Computed values

AlBe₄O₄N [P1, #1]
functional: hybrid DFT (HSE06)
calculated E_gap: 6.86 eV

iron tetrafluoride [I4₁/amd, #141]
functional: r²SCAN+U
calculated E_gap: 3.60 eV

MgBO2F [Cmc21]
functional: hybrid DFT (HSE06)
calculated E_gap: 6.65 eV

YZn2 [Imma]
functional: DFT (r2SCAN)
calculated E_gap: 0.00 eV